Compound, Space group, experimental value, Functional, Result
InF3 (indium trifluoride), No. 167, "density = 4.39 g/cm³ (hexagonal, 298 K), cohesive energy = 4.31 eV per atom (heats of formation)", r2SCAN+rVV10, ρ_calc 5.11 g/cm3; E_coh per atom 4.16 eV/atom
Cs3HF2, No. 139, -, r2SCAN+rVV10, ρ_calc 4.43 g/cm3; E_compound − E_competing phases 7 meV/atom; E_coh per atom 3.11 eV/atom